According to r2SCAN, Sc4Ni2AlGe4 in C2/m, #12 has an interband ε2 (3 eV) of 14 and an interband ε2 (5 eV) of 9.7.
At the r2SCAN level, TiPd6Au2 in C2/m, #12 shows an absorption of a small sphere in water (400 to 700 nm) of 12 μm²/μm³ and an absorption of a small sphere in water (700 to 1350 nm) of 3.2 μm²/μm³.
At the r2SCAN level, Ag3WO3F3 in R3, #146 shows a bulk over shear modulus of 6.27, a longitudinal sound speed of 3.14 km/s, a transverse sound speed of 1.14 km/s, a mean sound speed of 1.29 km/s, a Debye temperature of 159 K and a minimum lattice thermal conductivity of 0.52 W/(m K).
According to r2SCAN, Ce2AgP2N in C2/m, #12 has a magnetic moment of 0.04 μB per atom.
According to r2SCAN, Mn3IrGe in P213, #198 has a log moment slope with log volume of 0.62 and a hydrostatic bulk modulus of 136 GPa.
At the r2SCAN level, HfNi11P in C2/m, #12 shows a computed band gap of 0.00 eV.
According to r2SCAN+rVV10, Ca2S in R-3m, #166 has a states at the Fermi level of 0.37 per eV per atom.
At the r2SCAN+U level, Cs2Li2CoO4 in P-1, #2 shows a volume of 16.6 Å³ per atom.
According to r2SCAN, La2In2Ga in C2/m has an interband ε2 (3 eV) of 11 and an interband ε2 (5 eV) of 8.5.
According to r2SCAN, TaNb3Ga2 in Cmmm, #65 has a field gradient Vzz (Ta) of 7.91 ×10²¹ V/m², a field gradient's asymmetry (Ta) of 0.70, a quadrupole coupling size (Ta) of 606 MHz, a highest NQR line (Ta) of 123 MHz, a field gradient Vzz (Ga) of -1.82 ×10²¹ V/m² and a field gradient's asymmetry (Ga) of 0.09.
At the r2SCAN level, SrCa2 in P4/nmm, #129 shows a mean Bader basin volume (Sr) of 43.2 Å³ and a mean Bader basin volume (Ca) of 49.5 Å³.
According to r2SCAN, SrMgAl in Imma, #74 has a nearest neighbours (Mg–Al) of 3.05 Å and a nearest neighbours (Sr–Al) of 3.52 Å.
At the r2SCAN level, GdBi2O4At in P4/mmm shows an electrons per atom (filled shells, Bi 6p) of 1.5, a band centre from the valence band top (filled shells, Bi 6p) of -4.25 eV, an electrons per atom (filled shells, O 2p) of 5.0, a band centre from the valence band top (filled shells, O 2p) of -3.27 eV, an electrons per atom (filled shells, At 6p) of 5.4 and a band centre from the valence band top (filled shells, At 6p) of -1.78 eV.
At the r2SCAN level, CsSi3O6(OH) in P212121, #19 shows an electron effective mass of 0.49 electron masses.
At the r2SCAN+rVV10 level, Mg2In2Bi in P-1 shows a resistivity times mean free path along worst axis of 12.9 ×10⁻¹⁶ Ω m².
According to r2SCAN, CePaO4 in R-3m has a mean Bader basin volume (Ce) of 16.8 Å³, a mean Bader basin volume (Pa) of 15.1 Å³ and a mean Bader basin volume (O) of 12.8 Å³.
According to r2SCAN, K2LaNb5O15 in P4/mbm has a gap slope with pressure of 14.0 meV/GPa, a computed gap slope with log volume of -2.34 eV, a computed least direct gap slope with log volume of -1.70 eV and a hydrostatic bulk modulus of 167 GPa.
At the r2SCAN+rVV10 level, CaCd3Br8 in R-3m, #166 shows a hole mass (in the ab plane) of 3.9 m_e and a hole mass (along c) of 1.5 m_e.
At the r2SCAN+rVV10 level, GdSI in Pmmn, #59 shows an electron effective mass of 6.20 electron masses.
According to r2SCAN+rVV10, RbAsPo2 in R-3m, #166 has a states at Fermi level with spin-orbit coupling of 0.004 per eV per atom.
According to r2SCAN, EuMn2As2 in P-3m1, #164 has a magnetisation of 0.73 T and a spin polarisation at Fermi level of 80 %.
At the r2SCAN level, Ca3La3Sn4 in Amm2 shows a plasma frequency of 1.28 eV, a rms Fermi velocity of 2.45 ×10⁵ m/s, a resistivity times mean free path of 78.9 ×10⁻¹⁶ Ω m², a lowest plasma frequency of 1.17 eV, a highest plasma frequency of 1.36 eV and a resistivity times mean free path along best axis of 70.9 ×10⁻¹⁶ Ω m².
According to r2SCAN, YNi3Sn2 in P-62m has a plasma frequency of 2.60 eV, a rms Fermi velocity of 2.68 ×10⁵ m/s, a resistivity times mean free path of 21.1 ×10⁻¹⁶ Ω m², a lowest plasma frequency of 1.84 eV, a highest plasma frequency of 3.67 eV and a resistivity times mean free path along best axis of 11.1 ×10⁻¹⁶ Ω m².
At the r2SCAN level, Ir-193 Moessbauer spectrometry of Rb3IrF7 in Cm, #8 shows an isomer shift against Ir metal (Ir) of -1.66 mm/s.